Calculated properties

Gd at the B position (Gd$_{B}$) in h-boron nitride [P6$_3$/mmc, #194] was studied in DD-RSH-CAM (remark: 4f levels left out), where its (0/+) donor level above the valence band equals 1.34 eV, its donor ionization energy (0/+) equals 5.39 eV, its acceptor ionization energy (-/0) equals 5.86 eV and its (-/0) acceptor level below the conduction band equals 0.87 eV.

Ta on Hf's site in free-standing monolayer 1T-HfS2 was studied in r2SCAN+rVV10 (remark: such values missed their lab check), where its (0/+) donor level above the valence band equals 1.15 eV, its donor ionization energy (0/+) equals 0.47 eV, its charge-state transition energy E(+1/0) on the absolute vacuum scale equals -5.56 eV, its acceptor ionization energy (-/0) equals 1.64 eV, its (-/0) acceptor level below the conduction band equals -0.01 eV and its charge-state transition energy E(0/-1) on the absolute vacuum scale equals -5.07 eV.

Within HSE06, a vacancy of Ga in wurtzite GaN [P63mc] (net spin 2 μB at charge -1 and 1 μB at charge -2) is found to have a (2-/-) double acceptor level above the valence band of 1.83 eV and a (2-/-) double acceptor level below the conduction band of 1.39 eV.

Experiment gives Si (Fd-3m) a defect level above the valence band of 70 meV (for Pt, double donor, ++/+, approximate). Within DD-r2SCAN, Pt on Si's site in diamond cubic Si [Fd-3m] (in its lowest form at each charge) is found to have a (+/2+) double donor level above the valence band of 0.06 eV, a ∂(ε(+2/+1) − E$_{VBM}$)/∂P of -3 meV/GPa and a d[E$_C$ − ε(+2/+1)]/dP of -14 meV/GPa.

Within r²SCAN, P at the Si position (P$_{Si}$) in zircon-type hafnium orthosilicate (overall spin moment 1 μB when the defect charge is -4, 0 μB when it is -5) (remark: it has rearranged away from the named sites; one charge is never the lowest (negative U); an unsure charge correction; this method missed its lab check) is found to have a (5-/4-) transition level above the valence band of 5.66 eV and a (5-/4-) transition level below the conduction band of 0.33 eV.

Within r2SCAN+rVV10 on r2SCAN geometries, an extra Ca atom in organosilicate glass (SiCOH) with one methyl group to each Si (mean over cells' lowest sites) (remark: not checked against measurements; the glass is a bond-switching model) is found to have a (0/2+) transition level above the valence band of 3.37 eV.

O2 on Se's site in free-standing monolayer 1T-ZrSe2 was studied in HSE06 (remark: a shallow level, mostly set by the cell's size; depends on the cell's size; one charge is never the lowest in HSE06 (negative U); such values missed their lab check), where its (2-/-) double acceptor level above the valence band equals 0.43 eV, its (2-/-) double acceptor level below the conduction band equals 0.78 eV and its charge-state transition energy E(-1/-2) on the absolute vacuum scale equals -5.75 eV.

Within rev-vdW-DF2, an adatom of H on free-standing monolayer WS2 (2H) under 4% biaxial tension (remark: a shallow level, mostly set by the cell's size; depends on the cell's size; the same atoms are lower as another defect; such values missed their lab check) is found to have a (0/+) donor level above the valence band of 0.60 eV, a donor ionization energy (0/+) of 0.41 eV and a charge-state transition energy E(+1/0) on the absolute vacuum scale of -5.14 eV.